formula	space group	system	functional	remark	result
gas-phase reaction BiBr3 + H2O → BiBr2(OH) + HBr	-	-	ωB97M-V//PBE0-D3(BJ)	not checked against measurements	reaction enthalpy ΔH_r at T = 298 K 75.7 kJ mol⁻¹; Gibbs free energy of reaction at 298 K and 1 bar 72 kJ mol⁻¹; Gibbs free energy of reaction at 500 K and 1 bar 69 kJ mol⁻¹; Gibbs free energy of reaction at 700 K and 1 bar 64 kJ mol⁻¹
gas-phase ion-pair process e⁻ + MoCl4(OH) → MoCl4⁺ + OH⁻ + e⁻	-	-	ωB97M-V//ωB97X-D3(BJ)	not checked against measurements	thermochemical threshold E_th(0 K) 9.66 eV
a Si dangling bond (backed by two N and one O) with added O near the interface of Si4O5N2 on Si(001)	-	1.9 Å into the amorphous Si4O5N2 from interface 1	r2SCAN meta-GGA	one site in one model; the site was built around H, so may be tight; a lower structure may be missing; the passivant also bonds to other atoms; not checked against measurements	ΔE_pass (molecular O2 reference, E_F at Si midgap, negative if exothermic) -3.84 eV; passivation reaction energy (negative if exothermic) from H2O, releasing H2 (Fermi level at mid-gap of Si) -1.35 eV
gaseous Hf(OMe)4(CO)	-	-	PBE0-D3(BJ)	-	shortest centre–ligand Hf–O bond length 1.911 Å; longest Hf-O bond length, centre to ligand 1.924 Å; Hf-C bond distance, center to ligand 2.897 Å; intrinsic atomic orbital charge on the central Hf 1.52 e; q(Hf) of the central atom from Bader analysis 2.70 e
a-SiN:H with 20 at.% H (Si44N62H26 model)	-	one HF molecule, most favorable site in one cell, center to nearest glass atom 2.12 Å before insertion, shortest contact after insertion 1.61 Å for H–N	r²SCAN on r²SCAN+rVV10 geometries	not checked against measurements; the glass is a bond-switching model; for the intact gas, which may also react with the glass	solution energy (relative to the free gas, negative if bound) -0.62 eV
amorphous In-Ga-Zn-O (In:Ga:Zn = 2:1:2)	-	O atom (bonded to 3 In and 1 Ga; 2.83 Å from the defect) at an O vacancy holding one H (charge -1; as H on metal; the missing O was bonded to 2 In, 1 Ga and 1 Zn; nearest metals Zn at 1.9 Å, In at 2.0 Å, In at 2.5 Å, Ga at 2.6 Å and Zn at 3.2 Å)	LAK on r²SCAN geometries	such values missed their lab check; a learned potential made the glass; metals trap two of the electrons, and in HSE06 such forms are almost never as stable as charge +1	NQCC C_Q for ¹⁷O -1.29 MHz
dissociation of adsorbed SiH2OH into adsorbed SiH2 and OH on the Si-terminated Mo3Si(110) surface	-	-	optB88-vdW//rev-vdW-DF2	the same calculation in rev-vdW-DF2 missed its lab check	activation energy from the adsorbed reactant 0.20 eV
the gas-phase dissociative ionization e⁻ + GeClI2 → GeI2⁺ + Cl + 2 e⁻	-	-	r²SCAN-D4//ωB97X-D3(BJ)	not checked against measurements	thermochemical threshold E_th(0 K) 11.19 eV
isolated Cl⁰–Au⁰ atom pair	-	lowest-energy state found, with respect to the isolated atoms	scalar-relativistic Hartree-Fock	not checked against measurements	energy relative to the separated atoms at R = 0.3 Å 7829.1 eV; energy relative to the separated atoms at R = 0.35 Å 5268.3 eV; energy relative to the separated atoms at R = 0.4 Å 3656.4 eV; energy relative to the separated atoms at R = 0.45 Å 2589.6 eV; energy relative to the separated atoms at R = 0.5 Å 1876.9 eV; energy relative to the separated atoms at R = 0.6 Å 1055.0 eV
RuCp2 adsorbed on fluorinated monoclinic HfO2(001), with 7.6 bridging F per nm²	-	molecular adsorbate, areal density 0.95 nm⁻²	RPA@PBEsol//r²SCAN+rVV10	not checked against measurements; one of several forms of this termination; the surface is metastable, as it has a lower form	E_ads (negative for stable adsorption) -0.59 eV
non-crystalline InGaZnO4 formed by cooling at 270 kelvin per picosecond	-	O atom (bonded to 2 In and 2 Zn at 1.90 to 2.38 Å), pristine structure from quench run 1	r²SCAN with semicore states	such values missed their lab check; a learned potential made the glass	NQCC C_Q for ¹⁷O 3.26 MHz
Mo–O bond scission of MoO* to Mo* + O* over Mo(321)	-	-	harmonic transition-state theory on rev-vdW-DF2	this method missed its lab check on barriers	log10(k_f/s⁻¹) at 200 °C 6.7; log10(k_f/s⁻¹) at 300 °C 7.7; log10(k_f/s⁻¹) at 400 °C 8.5; log10 of the reverse rate constant in s⁻¹ at 300 °C, per site at unit coverages 9.1
Pca2₁ Hf0.5Zr0.5O2 with 6.25% Ge on the cation sites	-	0 GPa, Hf15Zr15Ge2O64 quasirandom supercell, single configuration, single domain, 1-axis on the long axis, 3-axis on the polarization vector as defined from cubic fluorite	r²SCAN+rVV10	not checked against measurements	stiffness matrix element C44 84 GPa; stiffness matrix element C55 69 GPa; stiffness matrix element C66 111 GPa
β-Si3N4(0001) with NH2 and NH coverages of 6.0 and 6.0 nm⁻²	-	band of the bend of NH bonded to two Si (the lower in wavenumber of 2 such; one mode per cell) at the reacting site after the step N-H* + MoF6 → N-MoF5* + HF, cell covering 1.5 square nanometres	DFT (PBEsol)	not checked against measurements; the product may have lower forms; rough, from few k-points	infrared intensity per cell, sum of the two in-plane polarizations 30 km/mol
amorphous SiO2 surface bearing 4.1 OH groups per nm²	-	reaction O-[C2H6ClSi]* + HfCl4 → O-HfCl3* + [C2H6ClSi]Cl at a full inhibitor layer of dichlorodimethylsilane (bound by SiMe2Cl2 + H* → SiC2H6Cl* + HCl; 2.8 per nm²), less one molecule per cell,, cell footprint 1.45 nm²	ωB97M-V//r²SCAN+rVV10	not checked against measurements; one patch of a glass that a learned potential made; the slab has a lower form	saddle-point energy relative to the isolated reactants 1.13 eV; E_a from the adsorbed state 2.15 eV; ΔE_rxn (separated reactants → adsorbed products) -0.10 eV; ΔE_r for non-interacting reactants going to non-interacting products -0.18 eV
Si nitride Si-N scission by H2SO4 (Si(OH)3-NH2 cluster, aqueous phase)	-	3 additional explicit water molecules, 1 M preassociated etchant, associative pathway	ωB97M-V/SMD//B3LYP-D4	this method missed its lab check	free energy of the pre-reaction complex with respect to the isolated reactants at 25 °C -13.7 kJ mol⁻¹; ΔG of the adduct intermediate with respect to the separate reactants at 25 °C -34.9 kJ mol⁻¹; Gibbs energy change from the separated reactants to transition state 2 (Si–N bond scission accompanied by 2 hydrogen transfers) at 25 °C -8.0 kJ mol⁻¹; Gibbs energy ΔG of the post-reactive complex relative to the reactants at infinite separation (25 °C) -81.9 kJ mol⁻¹
F_O defect in a-In-Ga-Zn-O with a cation ratio of In:Ga:Zn = 4:2:3	-	O site originally coordinated by Ga (1.80 Å), Zn (1.89 Å) and In (2.14 Å)	DD-PBE0	a learned potential made the glass; not checked against measurements; one site in one model	energy of reaction of ½F2 with the oxygen vacancy of charge 0 to give a filled site of charge +1 (Fermi level at the bottom of the conduction band, negative if energetically favourable) -3.77 eV; energy of reaction of ½F2 with the oxygen vacancy of charge +2 to give a filled site of charge +1 (Fermi level at the bottom of the conduction band, negative if energetically favourable) -4.62 eV
O vacancy near the amorphous Al2O3/amorphous InGa3Zn2O8 interface	-	5.2 Å into the amorphous Al2O3 from interface 1, total charge +1, reaction: H in the O vacancy → the vacancy + H on a nearby anion	HSE06 hybrid DFT	one path at one site in one model; not checked against measurements	E_TS − E_IS 2.43 eV; reverse barrier 0.12 eV; reaction energy, ΔE 2.31 eV
amorphous SiOCN with 11 at.% H (Si40O40N18C10H14 model)	-	reaction Si-O + H2O → Si-OH + H-O of one molecule with one Si-O bond, at one 1.67 Å bond selected for a low product energy, attacked Si coordinated by 3 O and 1 C, leaving O by 2 Si, Si–O–Si angle 172°	PBE0-D3(BJ) on r²SCAN+rVV10 geometries	the same calculation in r2SCAN+rVV10 missed its lab check on reaction energies; the glass is a bond-switching model	reaction energy relative to the gas-phase molecule and the pristine glass (negative = exothermic) -1.18 eV
Si	Fd-3m	ordered alloy with B on 1 of 8 Si sites, neutral Si7B cell of symmetry P-43m, in tension along [111], other stresses relaxed	r2SCAN meta-GGA	-	lateral strain ε_lat parallel to [1-10] at 15% axial extension -2.5 %; lateral strain ε_lat parallel to [1-10] at 17.5% axial extension -2.6 %; lateral strain ε_lat parallel to [1-10] at 18.2% axial extension -2.6 %; lateral strain ε_lat parallel to [1-10] at 18.8% axial extension -2.7 %; lateral strain ε_lat parallel to [1-10] at 19.4% axial extension -2.7 %
one adsorbed Co atom on the bare (110) surface of InP	-	adsorbate–surface reactions permitted	HSE06+D3(BJ)//r²SCAN+rVV10	the same calculation in r2SCAN+rVV10 missed its lab check; an atom lies within the surface; it reacts with the surface, and a lower structure may well be missing	atomic binding energy to the surface, referenced to the atom in vacuum (positive if bound) 2.10 eV
rocksalt TaC	Fm-3m	Ga dopant on a Ta site	r2SCAN meta-GGA	not checked against measurements	one third of the trace of the isotropic elastic dipole tensor, Tr(P)/3 (positive if the defect expands the lattice) -1.6 eV
Ru(CH2CHCH2)2* + H* → Ru(CH2CHCH2)* + CH3CHCH2* on Ru(0001)	-	-	rev-vdW-DF2	the barrier may be far too high, as the path may not begin at the reactant's lowest pose	Ru–C distance in the transition state, breaking bond 2.37 Å; C–H distance in the transition state, forming bond 1.48 Å; magnitude of the imaginary frequency at the transition state in the rigid-slab approximation 930 cm^-1; total net Bader charge of the adsorbed species in the TS geometry -0.24 e; ΔZPE‡ (forward) 0.06 eV
second intermediate in the aqueous cleavage of the Si-Si bond of Si(OH)3-SiH3 (a cluster model of silicon) by F⁻ with NH4⁺	-	3 further explicit waters, etchant at 1 mol/L, its parts already together, associative path; at this point: with the bond broken and a new group on the center	ωB97M-V/SMD//B3LYP-D4	-	IAO charge on the central Si atom 1.98 e; intrinsic atomic orbital (IAO) charge of the departing silicon -0.24 e; Wiberg bond order (WBO) of the new silicon–fluorine bond 0.62